DFT results

Q: What does r2SCAN give for KBiHfTiO₆ (space group F4̄3m, #216)?
A: The E_f is -2.6 eV per atom.

Q: What does PET-OMat-S (machine-learned potential) give for TiFeSn (space group P63/mmc)?
A: The E_f is -0.2 eV per atom.

Q: What does LDA give for VFe₃ (space group I4/mmm, #139) (remark: doubtful: it includes the strain energy of another functional's geometry)?
A: The E_f is 0.0 eV per atom.

Q: What does PET-MAD-S 1.6 (machine-learned potential) give for ordered Sn₀.₅Si₀.₅Pb₇ (space group R3m, #160)?
A: The E_f is 0.2 eV per atom.

Task: estimate the PBEsol result for Be2SnGeAs4 (space group I-4).
Answer: E_f -0.1 eV per atom

Q: What does PBEsol give for FeNi₂Ga (space group P4/mmm, #123)?
A: The E_f is -0.2 eV per atom.

Q: What does r2SCAN give for Ca₃Ga₂O₆ (space group I4/mmm, #139)?
A: The E_f is -2.7 eV per atom.

Task: estimate the LDA result for Ti₄MoGa (space group P4/mcc, #124) (remark: doubtful: it includes the strain energy of another functional's geometry).
Answer: E_f -0.1 eV per atom

Q: What does PBEsol give for Rh₄NiPtZn₆ (space group I4/mmm, #139)?
A: The E_f is -0.4 eV per atom.

Q: What does PBEsol give for Au₅In (space group P4/mmm, #123)?
A: The E_f is -0.1 eV per atom.

Task: estimate the r2SCAN result for SrAuO2 (space group C2/m).
Answer: E_f -1.7 eV per atom

Q: What does PBEsol give for ZnLuAlSeTe₃ (space group P1, #1)?
A: The E_f is -0.6 eV per atom.